We ran HSE06@PBE on monoclinic Al5 As4 P1 (Cm) and found that its calculated largest energy gap near the Fermi level is 2.086 eV and its calculated gap between the highest occupied and lowest unoccupied levels is 2.086 eV.
When the N_O defect (site 1 of 3) in orthorhombic O5 Ta2 (Cmmm) (doped with 20% nitrogen) is calculated with GGA-PBEsol, the total spin moment ms of the cell is 1 μ_B and the max. atomic spin moment ms is 0.603 μ_B.
When cubic C1 Ge1 Sn14 (F-43m) is calculated with r²SCAN+rVV10, the calculated band-gap energy is 0.00 eV.
We ran r²SCAN+rVV10 on the (0001) surface of eta-TiNi3 (18.7 Å slab) and found that its electron work function is 5.15 eV.